DFT results

BN (F-43m), Cu on B's site, net spin 2 μB at charge 0 and 1 μB at charge -1, in a metastable form at charge 0
functional: r²SCAN
remark: such values missed their lab check
Franck–Condon energy E_FC in final charge state 0, from the ground-state geometry of initial charge state -1: 0.34 eV
Huang–Rhys factor on the q = 0 potential energy surface, starting from the q = -1 structure: 4.2
ħΩ (charge 0, 0/-1 configuration coordinate): 59 meV
Franck–Condon energy E_FC in final charge state -1, from the ground-state geometry of initial charge state 0: 0.39 eV
Huang–Rhys factor on the q = -1 potential energy surface, starting from the q = 0 structure: 4.9
ħΩ (charge -1, 0/-1 configuration coordinate): 60 meV

bixbyite indium sesquioxide (Ia-3, cubic), In vacancy paired with In-site Ti, on In bonded to 6 O at 2.18 Å on average and In bonded to 6 O at 2.19 Å on average, magnetization 1 μB per cell at charge -1 and 0 μB per cell at charge -2, not the lowest-energy form at charge -1
functional: r²SCAN
remark: one charge is never the lowest (negative U); such values missed their lab check
Franck–Condon energy E_FC in final charge state -1, from the ground-state geometry of initial charge state -2: 0.41 eV
Huang–Rhys factor on the q = -1 potential energy surface, starting from the q = -2 structure: 12
ħΩ (charge -1, -1/-2 configuration coordinate): 22 meV
Franck–Condon energy E_FC in final charge state -2, from the ground-state geometry of initial charge state -1: 0.81 eV
Huang–Rhys factor on the q = -2 potential energy surface, starting from the q = -1 structure: 22
ħΩ (charge -2, -1/-2 configuration coordinate): 31 meV

α-quartz silicon dioxide (P3_221, trigonal), interstitial H paired with Si-site Ge, net magnetization 1 μB (q = 0), 0 μB (q = -1)
functional: HSE
remark: it has rearranged away from the named sites; one charge is never the lowest (negative U); such values missed their lab check
Franck–Condon energy E_FC in final charge state 0, from the ground-state geometry of initial charge state -1: 1.59 eV
Huang–Rhys factor on the q = 0 potential energy surface, starting from the q = -1 structure: 46
ħΩ (charge 0, 0/-1 configuration coordinate): 29 meV
Franck–Condon energy E_FC in final charge state -1, from the ground-state geometry of initial charge state 0: 1.84 eV
Huang–Rhys factor on the q = -1 potential energy surface, starting from the q = 0 structure: 51
ħΩ (charge -1, 0/-1 configuration coordinate): 31 meV

4H-silicon carbide, C vacancy paired with C-site F, both on k sites of C, spin moment 1 μB in charge state +2 and 0 μB in charge state +1, metastable in charge state +1
functional: HSE
remark: such values missed their lab check
Franck–Condon energy E_FC in final charge state +2, from the ground-state geometry of initial charge state +1: 0.47 eV
Huang–Rhys factor on the q = +2 potential energy surface, starting from the q = +1 structure: 9.0
ħΩ (charge +2, +2/+1 configuration coordinate): 46 meV
Franck–Condon energy E_FC in final charge state +1, from the ground-state geometry of initial charge state +2: 0.51 eV
Huang–Rhys factor on the q = +1 potential energy surface, starting from the q = +2 structure: 8.9
ħΩ (charge +1, +2/+1 configuration coordinate): 52 meV

α-aluminium oxide (R-3c, rhombohedral), O vacancy paired with Al-site C, net magnetization 1 μB (q = +2), 0 μB (q = +1)
functional: HSE
remark: one charge is never the lowest (negative U); a lower electronic state was found; such values missed their lab check
Franck–Condon energy E_FC in final charge state +2, from the ground-state geometry of initial charge state +1: 2.47 eV
Franck–Condon energy E_FC in final charge state +1, from the ground-state geometry of initial charge state +2: 3.24 eV

zinc-blende indium(III) phosphide, P self-interstitial, net magnetization 0 μB (q = +1), 1 μB (q = 0)
functional: DD-r2SCAN
remark: a lower electronic state was found; from an extrapolated curve; such values missed their lab check
Franck–Condon energy E_FC in final charge state 0, from the ground-state geometry of initial charge state +1: 1.01 eV

InGaZnO4 (P2/m), N on O's site next to a vacancy of Zn, with its cations ordered, on the O site with 3 In + 1 Zn neighbours at a mean 2.12 Å, and after taking an electron on the O site with 2 Ga + 2 Zn neighbours at a mean 1.99 Å, net spin 0 μB at charge +3 and 1 μB at charge +2
functional: DD-r2SCAN
remark: it has rearranged away from the named sites; the same atoms are lower as another defect; an unsure charge correction; such values missed their lab check
Franck–Condon energy E_FC in final charge state +3, from the ground-state geometry of initial charge state +2: 1.53 eV
Huang–Rhys factor on the q = +3 potential energy surface, starting from the q = +2 structure: 67
ħΩ (charge +3, +3/+2 configuration coordinate): 20 meV
Franck–Condon energy E_FC in final charge state +2, from the ground-state geometry of initial charge state +3: 1.75 eV
Huang–Rhys factor on the q = +2 potential energy surface, starting from the q = +3 structure: 60
ħΩ (charge +2, +3/+2 configuration coordinate): 26 meV

alpha-gallium(III) nitride, Ga-site Mn paired with Ga-site Ge, net magnetization 3 μB (q = +2), 4 μB (q = +1)
functional: r²SCAN
remark: the pair isn't bound at some charges; such values missed their lab check
Franck–Condon energy E_FC in final charge state +2, from the ground-state geometry of initial charge state +1: 0.55 eV
Huang–Rhys factor on the q = +2 potential energy surface, starting from the q = +1 structure: 11
ħΩ (charge +2, +2/+1 configuration coordinate): 45 meV
Franck–Condon energy E_FC in final charge state +1, from the ground-state geometry of initial charge state +2: 0.64 eV
Huang–Rhys factor on the q = +1 potential energy surface, starting from the q = +2 structure: 12
ħΩ (charge +1, +2/+1 configuration coordinate): 47 meV

monoclinic HfO2 (P21/c), Sr on Hf's site next to interstitial Li, net spin 0 μB at charge +1 and 1 μB at charge 0
functional: HISS
remark: one charge is never the lowest (negative U); such values missed their lab check
Franck–Condon energy E_FC in final charge state 0, from the ground-state geometry of initial charge state +1: 4.59 eV

m-zirconium oxide, Zr-site Pb, net magnetization 1 μB (q = +1), 0 μB (q = 0)
functional: HSE
remark: from an extrapolated curve; such values missed their lab check
Franck–Condon energy E_FC in final charge state +1, from the ground-state geometry of initial charge state 0: 1.07 eV
Huang–Rhys factor on the q = +1 potential energy surface, starting from the q = 0 structure: 28

cubic yttrium(III) oxide, Y-site Sb, Y site with O coordination number 6 and average bond distance 2.28 Å, supercell moment 0 μB for charge 0, 1 μB for charge -1, metastable atomic arrangement for charge -1
functional: DD-r2SCAN
remark: one charge is never the lowest (negative U); from an extrapolated curve; such values missed their lab check
Franck–Condon energy E_FC in final charge state -1, from the ground-state geometry of initial charge state 0: 2.09 eV
Huang–Rhys factor on the q = -1 potential energy surface, starting from the q = 0 structure: 91

ZB gallium(III) arsenide, Ga-site Ir, net magnetization 1 μB (q = +1), 2 μB (q = 0)
functional: DD-r2SCAN
remark: the spin is unsure; such values missed their lab check
Franck–Condon energy E_FC in final charge state +1, from the ground-state geometry of initial charge state 0: 0.13 eV
Huang–Rhys factor on the q = +1 potential energy surface, starting from the q = 0 structure: 9.0
ħΩ (charge +1, +1/0 configuration coordinate): 13 meV
Franck–Condon energy E_FC in final charge state 0, from the ground-state geometry of initial charge state +1: 0.13 eV
Huang–Rhys factor on the q = 0 potential energy surface, starting from the q = +1 structure: 9.1
ħΩ (charge 0, +1/0 configuration coordinate): 14 meV